monoclinic hafnium(IV) oxide [P21/c], W-on-Hf substitution complexed with an O vacancy defect, charge -1, spin 3/2, on the O site with 3 Hf at a mean 2.08 Å, about C1 symmetry, nucleus: Hf with 7 O at 2.05 to 2.25 Å, 3.31 Å from the atom with the most spin by r2SCAN on HSE06 geometries (remark: hardly checked against measurements for such a metal; the isotropic part lacks core polarization) -> A_iso(¹⁷⁷Hf) 4.90 MHz, ¹⁷⁷Hf dipolar HFC A_dip (A∥ = A_iso + 2A_dip) -0.16 MHz
HfZrO4 [Pc], C on O's site next to F on O's site, polar orthorhombic phase, Hf and Zr in alternate (001) planes, charge -2, spin 1/2, on the O site with 1 Hf and 2 Zr at a mean 2.11 Å and the O site with 2 Hf and 2 Zr at a mean 2.19 Å, about C1 symmetry, nucleus: Hf with 7 O at 2.03 to 2.26 Å, 3.38 Å from the atom with the most spin by DD-PBE0 on HSE06 geometries (remark: hardly checked against measurements for such a metal; the isotropic part lacks core polarization) -> A_iso(¹⁷⁷Hf) 30.1 MHz, ¹⁷⁷Hf dipolar HFC A_dip (A∥ = A_iso + 2A_dip) -0.88 MHz